According to optB88-vdW, ordered Sn₀.₁Si₀.₉ [Cm] (remark: doubtful: it includes the strain energy of another functional's geometry) has an energy of formation of 0.1 eV/atom.
At the PET-MAD-S 1.6 (machine-learned potential) level, TiSiC₂ [P6₃mc] (+1.5% biaxial strain parallel to (0001)) shows an energy relative to the unstrained cell of 6.282 meV/atom and a mean in-plane stress, positive in tension of 5.620 GPa.
At the SevenNet-0 (machine-learned potential) level, IrCu3Al8 [C2] shows an energy of formation of -0.3 eV/atom.
At the PBE level, NiCuSn₂ [P3m1] shows a density of states within about 0.4 eV of the Fermi level of 0.433 states/eV per atom.
At the SevenNet-0 (machine-learned potential) level, LaLuCO [R3m] (+1.5% uniaxial strain parallel to [0001]) shows a lowest optical phonon at the zone centre (negative if imaginary) of 76.43 cm⁻¹.
At the PBE+D3(BJ) level, Pt2Re2S7Se [P3m1] shows a volume of 18 Å³/atom.
At the LDA level, MnSnN2 [P3m1] (+0.75% biaxial strain in the (0001) plane) shows a net moment of 0.6 μB/atom.
At the revTPSS level, ScTaO₄ [I4₁/a] (remark: doubtful: it includes the strain energy of another functional's geometry) shows an energy of formation of -3.1 eV/atom.